DFT results

1. C3H6N8 (space group P-1): r2SCAN + SOC r2SCAN band gap with spin-orbit coupling 4.34 eV
2. PdPtSi (space group Pnma, No. 62): r²SCAN mean net atomic charge of Pd from Bader analysis -0.12 e, mean net atomic charge of Pt from Bader analysis -1.21 e, mean net atomic charge of Si from Bader analysis 1.33 e
3. α-Se2Br2: r2SCAN+rVV10 mean net atomic charge of Se from Bader analysis 0.22 e, mean net atomic charge of Br from Bader analysis -0.22 e
4. Ag3ThI2Br6 (space group C2/m, No. 12): r2SCAN+rVV10 Im ε_inter at ħω = 0.5 eV 3.9, Im ε_inter at ħω = 0.75 eV 2.4, Im ε_inter at ħω = 1 eV 2.6, Im ε_inter at ħω = 1.25 eV 1.5, Im ε_inter at ħω = 1.5 eV 1.3, Im ε_inter at ħω = 2 eV 0.49
5. PuMgBe2H8 (space group P-3): r²SCAN Pu 6d partial density of states at the Fermi level per eV per Pu atom 0.21, Pu 5f partial density of states at the Fermi level per eV per Pu atom 0.26, H 1s partial density of states at the Fermi level per eV per H atom 0.004
6. Cu2Ag4Au5 (space group Pbam): r²SCAN resistivity × MFP, worst axis 19.1 ×10⁻¹⁶ Ω m²
7. ScNi4Zn8 (space group I4/mmm, No. 139): r²SCAN average Bader volume per Sc atom 11.6 Å3, average Bader volume per Ni atom 13.2 Å3, average Bader volume per Zn atom 13.6 Å3
8. Y2Ir4Ga3Ge (space group P-4m2): r²SCAN average Bader volume per Y atom 15.3 Å3, average Bader volume per Ir atom 23.6 Å3, average Bader volume per Ga atom 13.0 Å3, average Bader volume per Ge atom 15.3 Å3
9. Sc3Mn2Ga9 (space group Immm, No. 71): r²SCAN largest spin magnetic moment in an atom-centered sphere 3.28 μB
10. Zr3TaRu4 (space group R-3m, No. 166), 99Ru Mössbauer parameters: r²SCAN average Mössbauer isomer shift (IS) referenced to ruthenium metal -0.05 mm/s
11. Ba2ZnGaN (space group P2_1/m, No. 11): r2SCAN+rVV10 Ga 4p electron count per atom (filled states) 2.8, barycentre of the filled part of the Ga 4p band referenced to the Fermi energy -1.02 eV, N 2p electron count per atom (filled states) 4.7, barycentre of the filled part of the N 2p band referenced to the Fermi energy -1.83 eV
12. ZnBeSe2 (space group Pmn2_1, No. 31): r²SCAN Eg (r2SCAN, no SOC) 2.91 eV
13. K2MnSn3O8 (space group R3m, No. 160): r2SCAN+U effective mass of electrons in the (001) plane 0.35 m_e, electron effective mass along c 0.61 m_e
14. ZnInGaTe2Se2 (space group P1, No. 1): r2SCAN+rVV10 occupied Ga 4s band center relative to the valence band maximum -6.99 eV, Ga 4p electron count per atom (filled states) 1.8, Te 5s electron count per atom (filled states) 1.7, occupied Te 5s band center relative to the valence band maximum -10.67 eV, Te 5p electron count per atom (filled states) 4.4, occupied Te 5p band center relative to the valence band maximum -2.09 eV
15. BaCeUS6 (space group P-31c, No. 163): r2SCAN+rVV10 mean net atomic charge of Ba from Bader analysis 1.58 e, mean net atomic charge of Ce from Bader analysis 1.97 e, mean net atomic charge of U from Bader analysis 2.20 e, mean net atomic charge of S from Bader analysis -0.96 e
16. CaMn3P2 (space group C2/m, No. 12): r²SCAN K0 53 GPa
17. Li3AmP2 (space group P-3m1, No. 164): r²SCAN average interband dielectric loss factor ε″ over the 800–2500 nm band 8.1
18. CaLaRu2Si4 (space group Pm): r²SCAN nearest-neighbour Ru–Si distance 2.36 angstrom, nearest-neighbour Ca–Si distance 2.98 angstrom, nearest-neighbour La–Si distance 3.07 angstrom
19. Cs2LiLa(BO3)2 (space group Pbcm, No. 57): r²SCAN convex hull distance ΔE_hull 0.0 meV per atom, cohesive energy of the solid 5.74 eV/atom, theoretical density 4.59 g/cm³
20. C7H10AgClN2O4 (space group P-1, No. 2): HSE calculated band-gap energy 4.05 eV
21. Ca2Cu6As5 (space group I4/mmm, No. 139): r²SCAN unscreened plasma frequency 3.28 eV, Fermi velocity vF (rms) 5.73 ×10⁵ m/s, product of resistivity and mean free path 27.7 ×10⁻¹⁶ Ω m², lowest Drude plasma frequency 2.99 eV, maximum plasma frequency 3.41 eV, electrical resistivity times electron mean free path (ρ·λ) for transport along the best axis 26.2 ×10⁻¹⁶ Ω m²
22. MgVSi2O6 (space group C2/c, No. 15): r2SCAN+U shifted to the HSE06 gap n(0) 1.69, high-frequency dielectric constant ε∞ 2.86, real part of the complex refractive index at 589 nm 1.71, birefringence in the long-wavelength limit 0.014, birefringence (λ = 589 nm) 0.015, Abbe number Vd 55
23. K2Zr(PO4)2 (space group P-3, No. 147): r²SCAN convex hull distance ΔE_hull 0.0 meV per atom, cohesive energy of the solid 5.66 eV/atom, theoretical density 2.85 g/cm³
24. Cu2GaSeS2 (space group Cc): r²SCAN resistivity × MFP, worst axis 34.8 ×10⁻¹⁶ Ω m²
25. Ta6Nb5Pt (space group Immm, No. 71): r²SCAN volume-normalized absorption cross section of a small nanosphere in water (400–700 nm) 14 μm²/μm³, volume-normalized absorption cross section of a small nanosphere in water (700–1350 nm) 3.7 μm²/μm³
26. Ag2FeSnS4 (space group I-42m, No. 121): r²SCAN shear modulus μ 17.2 GPa, Young's modulus 47.2 GPa, Poisson's ratio 0.37, theoretical density 4.71 g/cm³, bulk modulus under hydrostatic loading 61.1 GPa, universal anisotropy index A^U 1.1 [expt.: density = 4.77 g/cm³ (hocartite, calculated for ideal formula, X-ray cell)]
27. Ca8Ga2Sn (space group C2/m, No. 12): r²SCAN elastic stiffness C44 26.0 GPa, elastic stiffness C55 8.0 GPa, elastic stiffness C66 24.6 GPa, elastic stiffness C15 -6.6 GPa, elastic stiffness C25 -0.3 GPa, elastic stiffness C35 -1.6 GPa
28. MgAg2Zn2 (space group C2/m, No. 12): r²SCAN ΔHf -0.09 eV/atom
29. MnCo3Pt4 (space group Pmma, No. 51): r²SCAN unscreened plasma frequency 4.80 eV, Fermi velocity vF (rms) 4.76 ×10⁵ m/s, product of resistivity and mean free path 12.1 ×10⁻¹⁶ Ω m², lowest Drude plasma frequency 4.52 eV, maximum plasma frequency 5.22 eV, electrical resistivity times electron mean free path (ρ·λ) for transport along the best axis 9.96 ×10⁻¹⁶ Ω m²
30. AgAmBr6 (space group C2/m): HSE calculated band-gap energy 0.51 eV
31. NaSrFeH6 (space group F-43m, No. 216): r²SCAN atomic volume 10.8 Å³ per atom
32. CsCeCdS3 (space group Cmcm, No. 63): r2SCAN+rVV10 Cs 5p electron count per atom (filled states) 6.0, occupied Cs 5p band center relative to the valence band maximum -9.19 eV, Ce 5d electron count per atom (filled states) 1.8, Ce 4f electron count per atom (filled states) 1.3, occupied Ce 4f band center relative to the valence band maximum -0.31 eV, Cd 4d electron count per atom (filled states) 10